Calculated properties

the reaction AlH(acac)* → AlH* + acac* on Ru(0001), acac: acetylacetonate
functional: rev-vdW-DF2
remark: this method missed its lab check
E$_{TS}$ − E$_{IS}$, with the adsorbed reactant as initial state: 1.30 eV